Computed values

With r²SCAN, we obtain for Cd2Hg4Se3Te3 in P3m1 a volume per atom of 32.4 Å3/atom.